* TlBiO$_{4}$ (thallium bismuth oxide) (P2/c): r2SCAN shear modulus 40 GPa, Young's modulus 106 GPa
* Sc$_{3}$N (scandium nitride) (R-3m): r2SCAN shear modulus 58 GPa, Young's modulus 143 GPa
* anatase-type ZrO$_{2}$: r2SCAN shear modulus 40 GPa, Young's modulus 111 GPa [experimental value: ZrO2 (monoclinic, P21/c): shear modulus 96 GPa (polycrystal, 298 K); ZrO2 (phase not stated): Young's modulus 200 GPa]
* Ta$_{4}$Si$_{3}$ (tantalum silicide) (I-43d): r2SCAN shear modulus 83 GPa, Young's modulus 218 GPa
* NiN$_{2}$O$_{2}$F$_{4}$ (P-1): r2SCAN+rVV10 shear modulus 18 GPa, Young's modulus 44 GPa
* LiAgSn$_{2}$F$_{10}$·2H$_{2}$O (P1): r2SCAN shear modulus 9 GPa, Young's modulus 25 GPa
* CaNiO$_{2}$ (calcium nickel oxide) (R-3m): r2SCAN+U shear modulus 88 GPa, Young's modulus 223 GPa
* CsFe12Si16O48 (P1): r2SCAN+U+rVV10 shear modulus 29 GPa, Young's modulus 75 GPa